DFT results

According to r2SCAN+rVV10, a Cl atom (bonded to Cu of the surface) of reacted SiH2Cl2 (split into ClH2Si (on Cu and O) and Cl (on Cu)) on pristine Cu2O (111) facet (adsorbed at a surface density of 0.81 × 10¹⁴ per cm²) (remark: another termination may be more stable; the surface is metastable, as it has a lower form; includes a rearrangement of the slab; other products may be lower) has an adsorbate–substrate bond distance d(Cl–Cu) of 2.12 Å and a height z (z = 0 at the top heavy atom of the adsorbate-free surface) of 1.4 Å.